DFT results

C12H12CdO6 (C2/c) by r2SCAN+rVV10 → nearest-neighbour H–O distance 0.98 Å, nearest-neighbour H–C distance 1.08 Å, nearest-neighbour C–O distance 1.27 Å, NN C–C separation 1.34 Å, nearest-neighbour Cd–O distance 2.21 Å